the gas-phase dissociative ionization e⁻ + AsMe2(SiMe3) → AsMe(SiMe3)⁺ (rearranged) + CH3 + 2 e⁻ by CCSD(T)//ωB97X-D3(BJ) (remark: not checked against measurements) -> thermochemical onset at 0 K 9.98 eV
the gas-phase dissociative electron attachment e⁻ + NbCl4(NEtMe) → NbCl4 + NEtMe⁻ by r2SCAN-D4//ωB97X-D3(BJ) (remark: not checked against measurements) -> thermochemical onset at 0 K 1.96 eV
gas-phase ion-pair formation e⁻ + BMe2(CH2SiMe3) → BMe(CH2SiMe3)⁺ + CH3⁻ + e⁻ by B2GP-PLYP-D3(BJ)//ωB97X-D3(BJ) (remark: not checked against measurements) -> thermochemical onset at 0 K 9.77 eV
gas-phase ion-pair formation e⁻ + WCl5(OtBu) → WCl4(OtBu)⁺ + Cl⁻ + e⁻ by ωB97M-V//ωB97X-D3(BJ) (remark: not checked against measurements) -> thermochemical onset at 0 K 6.46 eV
gas-phase dissociative ionization e⁻ + CoCp(CO)(py) → CoCp(py)⁺ + CO + 2 e⁻, py: pyridine by r2SCAN-D4//ωB97X-D3(BJ) (remark: not checked against measurements; a ground state's spin is unsure) -> thermochemical onset at 0 K 7.18 eV
gas-phase electron-impact dissociative ionization TaCl4(OSiH3) + e⁻ → SiH3O⁺ (rearranged) + TaCl4 + 2e⁻ by CCSD(T)//ωB97X-D3(BJ) (remark: not checked against measurements) -> thermochemical onset at 0 K 10.97 eV
gas-phase dissociative electron attachment e⁻ + Ga(NH2)(NHtBu)2 → Ga(NH2)(NHtBu) + NHtBu⁻ by PBE0-D3(BJ)//ωB97X-D3(BJ) (remark: not checked against measurements) -> thermochemical onset at 0 K 2.79 eV
gas-phase dissociative ionization e⁻ + BF3(PMe3) → BF2(PMe3) + F⁺ + 2 e⁻ by CCSD(T)//ωB97X-D3(BJ) (remark: not checked against measurements) -> thermochemical onset at 0 K 24.31 eV
gas-phase negative ion formation via e⁻ + SnCl3(O2CH) → SnCl2(O2CH) + Cl⁻ by CCSD(T)//ωB97X-D3(BJ) (remark: not checked against measurements) -> thermochemical onset at 0 K 0.03 eV
the gas-phase dissociative ionization e⁻ + AsMe2(tBu) → AsMe2⁺ + tBu + 2 e⁻ by r2SCAN-D4//ωB97X-D3(BJ) (remark: not checked against measurements) -> thermochemical onset at 0 K 10.09 eV
gas-phase dissociative electron attachment e⁻ + MoCl4(thf)2 → MoCl3(thf)2⁻ + Cl, thf: tetrahydrofuran by ωB97M-V//ωB97X-D3(BJ) (remark: not checked against measurements) -> thermochemical onset at 0 K 1.32 eV
gas-phase dissociative electron attachment e⁻ + As(SMe)3 → As(SMe)2 + SMe⁻ by B2GP-PLYP-D3(BJ)//ωB97X-D3(BJ) (remark: not checked against measurements) -> thermochemical onset at 0 K 0.73 eV